wurtzite GaN (space group P6₃mc), pair made of an iron-for-gallium substitution and a sulfur-for-nitrogen substitution, charge 0, spin 2, about Cs symmetry, nucleus: Ga with 4 N at 1.95 to 1.96 Å, 4.76 Å from the atom with the most spin | DFT-HSE06 | ⁶⁹Ga nuclear quadrupole coupling eQV_zz/h: 2.28 MHz | quadrupole asymmetry parameter: 0.11 | integrated spin magnetization in the atom's Voronoi volume: 0.006 electrons | s-orbital spin population in the atom's PAW sphere: 0.002 electrons | net p-electron spin within the atom's projector augmented-wave sphere: 0.004 electrons